Calculations on orthorhombic O1 Sc2 Se2 [Pnma, orthorhombic] with r2SCAN yield a rigidity modulus of 35 GPa and a Young modulus of 93 GPa.